First-principles data

When an uncovered Mo(100) surface (0.79 nm² cell) is calculated with rev-vdW-DF2//r2SCAN+rVV10 (remark: r2SCAN+rVV10's magnetism here may be an artefact), the electron work function is 4.36 eV.

When a full inhibitor layer of hexamethyldisilazane (bound by SiMe3(NHSiMe3) → Si2C6H18N* + ½ H2) on Cu (111), bare (1.48 nm² cell, 2.7 molecules per nm²) is calculated with r2SCAN+rVV10 (remark: the full layer is unfavourable at 200 °C and 100 Pa; this layer may not form), the workfunction is 3.74 eV.

When an adlayer of CH3 on Ru(10-11) (0.93 nm² cell) is calculated with rev-vdW-DF2, the work function at a coverage of 1.1 per nm² is 4.80 eV, the q_Bader per adsorbate (average, 1.1 nm⁻²) is -0.29 e, the work function at a coverage of 3.2 per nm² is 4.12 eV, the q_Bader per adsorbate (average, 3.2 nm⁻²) is -0.32 e, the work function at a coverage of 5.4 per nm² is 3.82 eV and the q_Bader per adsorbate (average, 5.4 nm⁻²) is -0.33 e.

When a substrate-free layer, 1.78 nm thick, parallel to the (111) plane of cubic Ir (Fm-3m) (8 atomic layers, with 7.8 F atoms/nm² adsorbed in an ordered layer on the top face) is calculated with RPBE on rescaled r2SCAN geometries (remark: this method missed its lab check on elements' work functions), the (Φ_top + Φ_bottom)/2 is 6.27 eV.